First-principles data

According to DFT (r2SCAN), Mo3Cr4 (space group #12) has a mean distance from the Cr site to its 14 nearest neighbours of 2.754 Å.